First-principles data

Ta2Nb2C3 [C2/m] by DFT-PBEsol → phonon-limited resistivity at 300 K along the best direction 18.30 μΩ cm, ratio of the highest to the lowest resistivity by direction 1.18, phonon-limited resistivity at 77 K by Ziman's formula 2.08 μΩ cm, rise of the phonon-limited resistivity with temperature at 300 K 0.433 % per K, Drude lifetime of the electrons at 300 K 13.4 fs, plasma energy in PBEsol 4.31 eV
Zr5Ge3 [P63/mcm] by DFT-PBEsol → phonon-limited resistivity at 300 K along the best direction 25.14 μΩ cm, ratio of the highest to the lowest resistivity by direction 2.22, phonon-limited resistivity at 77 K by Ziman's formula 5.87 μΩ cm, rise of the phonon-limited resistivity with temperature at 300 K 0.365 % per K, Drude lifetime of the electrons at 300 K 16.5 fs, plasma energy in PBEsol 2.73 eV
Nb$_{4}$GeC$_{2}$ [Cmcm] by DFT-r2SCAN → phonon-limited resistivity at 300 K along the best direction 38.41 μΩ cm
Al$_{7}$La$_{2}$ [P$\bar{3}$m1] by DFT-r2SCAN → phonon-limited resistivity at 300 K along the best direction 22.38 μΩ cm
Pb$_{2}$Mg$_{2}$Ba [P4/nmm] by DFT-r2SCAN → phonon-limited resistivity at 300 K along the best direction 15.72 μΩ cm
RbIn2As2 [C2/m] by DFT-r2SCAN → phonon-limited resistivity at 300 K along the best direction 30.17 μΩ cm
Cs2AgCd [R3m] by DFT-PBEsol → phonon-limited resistivity at 300 K along the best direction 22.38 μΩ cm, ratio of the highest to the lowest resistivity by direction 1.99, phonon-limited resistivity at 77 K by Ziman's formula 6.36 μΩ cm, rise of the phonon-limited resistivity with temperature at 300 K 0.337 % per K, Drude lifetime of the electrons at 300 K 17.1 fs, plasma energy in PBEsol 3.26 eV
Zr$_{5}$C$_{3}$N$_{2}$ [R$\bar{3}$m] by DFT-r2SCAN → phonon-limited resistivity at 300 K along the best direction 11.78 μΩ cm
GaRhZr$_{4}$ [I422] by DFT-PBEsol → phonon-limited resistivity at 300 K along the best direction 41.55 μΩ cm, ratio of the highest to the lowest resistivity by direction 2.74, phonon-limited resistivity at 77 K by Ziman's formula 13.61 μΩ cm, rise of the phonon-limited resistivity with temperature at 300 K 0.350 % per K, Drude lifetime of the electrons at 300 K 6.6 fs, plasma energy in PBEsol 3.20 eV
In$_{3}$PtBa$_{2}$ [Cm] by DFT-PBEsol → phonon-limited resistivity at 300 K along the best direction 47.43 μΩ cm, ratio of the highest to the lowest resistivity by direction 2.33, phonon-limited resistivity at 77 K by Ziman's formula 14.27 μΩ cm, rise of the phonon-limited resistivity with temperature at 300 K 0.340 % per K, Drude lifetime of the electrons at 300 K 11.5 fs, plasma energy in PBEsol 2.60 eV
Ga$_{3}$Zn$_{2}$Ni$_{7}$ [Fmmm] by DFT-PBEsol → phonon-limited resistivity at 300 K along the best direction 5.41 μΩ cm, ratio of the highest to the lowest resistivity by direction 2.42, phonon-limited resistivity at 77 K by Ziman's formula 1.27 μΩ cm, rise of the phonon-limited resistivity with temperature at 300 K 0.364 % per K, Drude lifetime of the electrons at 300 K 24.4 fs, plasma energy in PBEsol 4.89 eV
ScGe [Cmcm] by DFT-r2SCAN → phonon-limited resistivity at 300 K along the best direction 10.93 μΩ cm
GaEr$_{4}$S$_{2}$ [Cmcm] by DFT-PBEsol → phonon-limited resistivity at 300 K along the best direction 53.71 μΩ cm, ratio of the highest to the lowest resistivity by direction 2.98, phonon-limited resistivity at 77 K by Ziman's formula 15.59 μΩ cm, rise of the phonon-limited resistivity with temperature at 300 K 0.353 % per K, Drude lifetime of the electrons at 300 K 10.3 fs, plasma energy in PBEsol 2.44 eV
GaAg$_{5}$ [C2/m] by DFT-r2SCAN → phonon-limited resistivity at 300 K along the best direction 6.37 μΩ cm
Ni$_{9}$Mn$_{2}$Nb [P4/mmm] by DFT-PBEsol → phonon-limited resistivity at 300 K along the best direction 22.88 μΩ cm, mean spin polarisation of a current that phonons alone scatter 28 %, size of the mean spin polarisation of a current that phonons alone scatter 28 %, largest spin polarisation along any direction of a current that phonons alone scatter 56 %
Th$_{3}$LaSb$_{4}$ [Cmmm] by DFT-r2SCAN → phonon-limited resistivity at 300 K along the best direction 22.10 μΩ cm